First-principles data

With HSE06 on r²SCAN geometries, we obtain for an O atom (bonded to 3 In; 3.24 Å from the defect) at an O vacancy holding one H (charge -1; as H on metal; the missing O was bonded to 1 In and 2 Zn; nearest metals Zn at 1.2 Å, In at 1.9 Å, Zn at 2.1 Å, Ga at 3.1 Å and Zn at 3.7 Å) in InGaZnO4 in a low-density amorphous state at 5.53 g/cm³ (remark: such values missed their lab check; a learned potential made the glass; metals trap two of the electrons, and in HSE06 such forms are almost never as stable as charge +1; includes a lasting rearrangement of the glass) a ¹⁷O NMR quadrupolar coupling parameter C_Q of 2.78 MHz.